DFT results

Q: What does vdW-DF-cx give for B2 thallium bromide?
A: The ρ_calc is 7.77 g/cm3.
Measurements on it find a density of 7.557 g/cm³ (cubic, 290.3 K).

Q: What does r2SCAN give for monoclinic calcium peroxide (CaO2) [C2/c]?
A: The r2SCAN electronic dielectric constant is 3.20.

Q: What does PBE give for LaZrO2N [Pnma]?
A: The formation energy per atom is -2.74 eV atom⁻¹.

Q: What does r2SCAN give for triclinic Sr8(O2)9 [P-1]?
A: The mean atomic volume is 14.5 A^3/atom.